First-principles data

Li4Ba2SrCaP4 in C2/m was studied in DFT (PBEsol), where its ΔH<sub>f</sub> equals -0.98 eV per atom. Mg<sub>2</sub>Cd<sub>4</sub>Te<sub>3</sub>Se<sub>3</sub> in P1 was studied in PET-OMat-S (machine-learned potential), where its ΔH<sub>f</sub> equals -0.71 eV per atom.